Computed values

| formula | symmetry | case | functional | result |
|---|---|---|---|---|
| Mn2CdCl6 | P-31m | - | r2SCAN+U+rVV10 | density 3.42 g/cm³; energy above competing phases 4 meV/atom |
| IrLa6O12 | R-3 | temperature: 300, mass of: La, mass: 45.0 | Boltzmann equation in r2SCAN, with La's mass set to 45 | mean width of the phonons, as a share of their frequency, at 300 K by the Boltzmann equation in r2SCAN, with one element's mass changed 2.09 %; share of the lattice thermal conductivity that is tunnelling between modes at 300 K by the Boltzmann equation in r2SCAN, with one element's mass changed 12.86 %; share of the heat-carrying phonons' scattering that is by four-phonon collisions at 300 K by the Boltzmann equation in r2SCAN, with one element's mass changed 4.6 %; free path beyond which half of the heat is carried at 300 K by the Boltzmann equation in r2SCAN, with one element's mass changed 33.0 nm |
| InMg2CuS4 | I-42m | - | HSE06 | lattice thermal conductivity along a at 300 K by the Boltzmann equation in HSE06 8.10 W/(m K); lattice thermal conductivity along b at 300 K by the Boltzmann equation in HSE06 8.10 W/(m K); lattice thermal conductivity along c at 300 K by the Boltzmann equation in HSE06 6.57 W/(m K); free path beyond which half of the heat is carried at 300 K by the Boltzmann equation in HSE06 116.0 nm; mean lattice thermal conductivity with one isotope of each element at 300 K by the Boltzmann equation in HSE06 7.66 W/(m K); share of the heat-carrying phonons' scattering that is by four-phonon collisions at 300 K by the Boltzmann equation in HSE06 16.3 % |
| Zn2SiS4 | I-4 | gap: G0W0, wavelength: 193, period: 100, width: 30, height: 150 | Meep, on r2SCAN with the gap of G0W0@r2SCAN | wire-grid extinction ratio at 193 nm 33.2 dB; wire-grid transmittance at 193 nm 16 % |
| ZnCdSeS | R3m | - | r2SCAN+rVV10 | bulk modulus 65 GPa |
| ordered In0.875Ga0.125P | F-43m | - | r2SCAN+rVV10 | bulk modulus 72 GPa |
| PdCuSbS3 | P2_12_12_1 | - | r2SCAN's bands fitted to HSE06's (with spin-orbit coupling) | band gap of the bands used, in HSE06 with spin-orbit coupling 1.21 eV |
| ordered Hf0.125Zr0.875(012) slab | Immm | - | r2SCAN | work function 4.2 eV |